When SiBrI3(ads) on NbSi2(10-12) with Si termination is calculated with optB88-vdW//rev-vdW-DF2 (remark: the same calculation in rev-vdW-DF2 missed its lab check on binding energies), the harmonic Gibbs free energy of adsorption at 10 Pa and 200 °C is 0.41 eV, the harmonic Gibbs free energy of adsorption at 10 Pa and 300 °C is 0.67 eV and the harmonic Gibbs free energy of adsorption at 10 Pa and 400 °C is 0.93 eV. When the reaction RuCpEt(CO)2 → C9H9O2Ru* + H* (by C-H scission; RuCpEt(CO)2 = dicarbonyl(cyclopentadienyl)(ethyl)ruthenium) at a full inhibitor layer of acetic acid (bound by AcOH → C2H3O2* + ½ H2; 7.6 per nm²), less one molecule per cell, on clean Ru(0001) (1.57 nm² surface unit cell) is calculated with optB88-vdW//r²SCAN+rVV10 (remark: not checked against measurements), the apparent barrier (transition state vs. separated reactants) is 0.69 eV, the activation barrier from the adsorbed state is 1.33 eV and the ΔETS, inhibited minus uninhibited surface, each at its best site is 2.92 eV. We ran LDA on r²SCAN+rVV10 geometries on an unsupported 12-cation-layer slab model of the (10-10) surface of α-Al2O3 (corundum, R-3c) (HF adsorbed on both surfaces at 3 per 62 Å² each, indexed to lattice parameters 4.8, 4.8 and 13.0 Å) (remark: not checked against measurements; sensitive to the arrangement of H) and found that its absolute difference in E_vac between the top and bottom surfaces is 0.00 eV. We ran PBE0-D3(BJ) on the gas-phase reaction GaCl2(OiPr) → GaCl2 + OiPr and found that its reactant Ga-O distance to the leaving group is 1.750 Å, its summed Wiberg-Mayer bond order to the departing ligand is 0.88, its relaxed stretching force constant of the bond being broken is 408 N/m, its q_Bader(LG), reactant (LG = leaving group) is -0.58 e and its electronic bond dissociation energy without fragment relaxation is 364 kJ/mol. We ran HSE06 on r²SCAN+rVV10 geometries on the 180° domain wall on (010) in polar orthorhombic (Pca21) HfO2 (with the tetragonal pattern kept and the polar layers in register) (remark: not checked against measurements) and found that its calculated band gap Eg (of a single domain, on the supercell's k-mesh) is 6.12 eV, its calculated band gap Eg (with the walls, on the supercell's k-mesh) is 6.01 eV, its ΔE_VBM relative to a single domain is 0.13 eV and its conduction band edge relative to a single domain's is 0.03 eV. We ran optB88-vdW//rev-vdW-DF2 on the reaction CCHCH(O)CH2CC* → CCCH2CH(O)CC* + H* on W(110) (remark: not checked against measurements) and found that its reaction energy at infinite separation of the adsorbed species is -0.11 eV. We ran rev-vdW-DF2 on r²SCAN+rVV10 geometries on the reaction Si-O + HF → Si-F + H-O of one molecule with one Si-O bond in CH2-bridged OSG (SiCOH) with CH2 at 25% of the bridging sites (modeled as Si32C16O48H32) (single typical site: bond length 1.63 Å, Si under attack with 4 O neighbors, departing O with 2 Si neighbors and a bond angle of 128°) (remark: the same calculation in r2SCAN+rVV10 missed its lab check on reaction energies; the glass is a bond-switching model) and found that its ΔE_rxn (vs. free molecule + empty glass, negative = favourable) is 0.40 eV. We ran r²SCAN ΔSCF on HSE06 geometries on a Si atom (bonded to 1 H at 1.74 Å and 4 C at 1.90 to 2.00 Å; bonded to the added H; 3.1 Å into the 4H-SiC from the interface at the Si face (0001) of 4H-SiC) at interstitial H (charge -1; 2.5 Å into the 4H-SiC from the interface at the Si face (0001) of 4H-SiC) in a stack of nitrogen-containing SiO2 on the ±(0001) surfaces of 4H-SiC (remark: atoms' shifts narrowly missed their lab check; one small model of the interface; the frozen core made Si's shifts 12% too large in test molecules) and found that its ΔEB(Si 2p) relative to the same atom in the defect-free system is -0.60 eV. We ran GGA-PBEsol on a single Ru adatom on the Mo(110) surface whose outermost layer is one-quarter Zn (remark: not checked against measurements; the added element's arrangement is assumed) and found that its adatom migration barrier for hopping in the most favourable direction is 1.225 eV and its adatom–substrate atom exchange barrier is 0.909 eV. When the molecular O2 interstitial defect in low-density a-InGaZnO4 (5.24 g/cc) (site next to a void, relaxing at q = 0 to triplet O2 with no O–metal bonds, Fermi level at the CBM, referenced to gas-phase O2) is calculated with HSE (remark: a learned potential made the glass; not checked against measurements, and a related check on crystals missed; without dispersion; one site in one model), the ΔEf (charge 0) is 0.03 eV, the ΔEf (charge -1) is -0.22 eV and the ΔEf (charge -2) is -0.57 eV. We ran scalar-relativistic MP2 on a single gas-phase pair of neutral F and W atoms (spin treatment: unrestricted, state: lowest found) (remark: unlike r2SCAN's) and found that its Nα − Nβ at R = 1.6 Å is 3. We ran rev-vdW-DF2//r²SCAN+rVV10 on the reaction O-H* + SnBr4 → O-SnBr3* + HBr (first ligand exchange) on hydroxyl-terminated β-Ga2O3(010), 5.8 terminal OH and 5.8 bridging OH per nm² (surface cell area 1.37 nm²) (remark: r2SCAN+rVV10 missed its lab check on barriers; a higher saddle may lie on the way; a lower path may exist) and found that its activation energy from the adsorbed state is 1.36 eV, its apparent activation energy (TS relative to the separated reactants) is 0.07 eV, its reverse activation barrier with an intermediate as starting state is 1.15 eV and its overall energy barrier including desorption (largest rise from any state to a later one) is 1.45 eV. We ran r²SCAN+rVV10 on pseudomorphic Cu on V(110) (3 monolayers) (remark: the slab's magnetism may be an artefact) and found that its surface work function is 4.69 eV, its minimum interatomic distance between the first monolayer and substrate V is 2.54 Å, its net atomic charge from Bader analysis, per first-layer atom is -0.30 e, its absolute Hirshfeld spin moment per atom of the top layer is 0.00 Bohr magnetons and its d-band center of the top layer relative to the Fermi level is -2.34 eV. When Si substituting for Co at the Σ9 (221)[1-10] symmetric tilt grain boundary in fluorite CoSi2 (one antisite atom per 1.27 nm²) is calculated with GGA-PBEsol (remark: not checked against measurements), the Rice-Wang change in reversible work of separation per antisite atom (negative if embrittling), with no redistribution of the antisite atom after cleavage is -0.81 eV. When the second transition state in the aqueous cleavage of the Si-N bond of Si(NHSiH3)F2-NHSiH3 (a cluster model of silicon nitride) by F⁻ (3 further explicit waters, etchant at 1 mol/L, associative path; at this point: 2 H transfers) is calculated with ωB97M-V/SMD//B3LYP-D4, the Si–N(leaving group) Wiberg bond index is 0.58, the IAO charge on the central Si atom is 1.88 e and the partial charge on the leaving nitrogen from intrinsic atomic orbital analysis is -1.05 e. When the reaction NiCp(NO)(g) + 2 SiH3Cl(g) → NiSi2(s) + 5/2 C2H2(g) + 2 H2(g) + NO(g) + 2 HCl(g) is calculated with rev-vdW-DF2 (remark: this method missed its lab check, putting depositions too far uphill), the ΔE_elec of reaction is 6.36 eV, the reaction Gibbs energy at 200 °C with all gaseous species at partial pressures of 1 bar is 3.03 eV, the reaction Gibbs energy at 300 °C with all gaseous species at partial pressures of 1 bar is 2.41 eV and the reaction Gibbs energy at 400 °C with all gaseous species at partial pressures of 1 bar is 1.79 eV.